DFT results

Ca$_2$YBiO$_6$ (calcium yttrium bismuth oxide) (space group R3, #146), hole transport / HSE06+SOC (remark: The holes are so heavy that they may hop rather than move in bands, which the calculation assumes) / (PF/τ)_max (300 K) 23 ×10¹⁰ W/(m K² s) / (PF/τ)_max (600 K) 23 ×10¹⁰ W/(m K² s) / (PF/τ)_max (900 K) 24 ×10¹⁰ W/(m K² s)
intermetallic SrIr$_2$Ga$_5$ (space group Immm, #71) / r2SCAN / size of the Ir NMR quadrupolar coupling C$_Q$ 206 MHz / highest zero-field quadrupole resonance frequency of the Ir nuclei 111 MHz
LiGdSe$_2$ (lithium gadolinium selenide) (space group R$\bar{3}$m, #166) / r²SCAN+SOC / Gd orbital moment for magnetization along [1 2 $\bar{3}$] 0.019 μB / local orbital moment on Gd with [0.50 1 0.02] as the spin quantisation axis 0.019 μB
ThCo$_2$Ge$_2$ (thorium cobalt germanide) (space group I4/mmm, #139) / r²SCAN+SOC / magnetocrystalline anisotropy constant -2.02 MJ/m³ / E$_{MCA}$ -0.52 meV per magnetic atom